DFT results

Task: estimate the r²SCAN result for the (0001) surface of Pd2Ag7 [P-31m] (13.9 Å film).
Answer: E<sub>surf</sub> 0.93 J m⁻²

Q: What does HSE give for La<sub>6</sub>Al<sub>7</sub> (10-11) [R-3m] (5.0 Å film) (remark: doubtful: it includes the strain energy of another functional's geometry)?
A: The E<sub>surf</sub> is 0.98 J m⁻².

Q: What does HSE give for Ag<sub>7</sub>Cu<sub>2</sub> (100) [C2/m] (13.0 Å film) (remark: doubtful: it includes the strain energy of another functional's geometry)?
A: The E<sub>surf</sub> is 1.08 J m⁻².

Q: What does DFT-LDA give for the (11-20) surface of V2RhC [P63/mmc] (5.7 Å film) (remark: doubtful: it includes the strain energy of another functional's geometry)?
A: The E<sub>surf</sub> is 3.51 J m⁻².

Task: estimate the PET-OMat-S (machine-learned potential) result for the (10-10) surface of ZrPdSi [P-62m] (22.8 Å film).
Answer: E<sub>surf</sub> 2.04 J m⁻²

Task: estimate the GGA-PBEsol result for Pt<sub>3</sub>SSe<sub>3</sub>Te<sub>2</sub> (010) [Cm] (5.8 Å film) (remark: doubtful: the cell's symmetry or starting geometry may have kept it from a lower structure).
Answer: E<sub>surf</sub> 0.89 J m⁻²

Q: What does optPBE-vdW give for the (11-20) surface of TaNiGa [P-6m2] (10.3 Å film) (remark: doubtful: it includes the strain energy of another functional's geometry)?
A: The E<sub>surf</sub> is 2.08 J m⁻².

Task: estimate the r²SCAN result for IrPtNi<sub>3</sub>Al<sub>5</sub> (110) [P4mm] (8.2 Å film).
Answer: E<sub>surf</sub> 1.70 J m⁻²